At the DFT (r2SCAN) level, sigma-5 (210)[001] symmetric tilt grain boundary in fcc Ir with Si impurity (most stable interstitial site, one solute atom per 0.83 nm²) (remark: this method missed its lab check) shows an energy of the segregated solute minus that of the solute on a substitutional site in bulk Ir of -0.82 eV.